Computed values

According to r²SCAN+rVV10, a surface Co atom (bonded to 9 Co, and to Si of the adsorbate; 0.1 Å below the adsorbate-free surface's top heavy atom; one of 3 alike) beside reacted SiBr4 (split into BrSi (on Co) and 3 × Br (on Co)) on Co(0001) (clean surface) (adsorbed at an areal density of 1.19/nm²) (remark: other products may be lower) has a shortest bond length Co-Co of 2.35 Å, a longest bond length Co-Co of 2.63 Å and a bond length Co-Si (to the adsorbate) of 2.17 Å.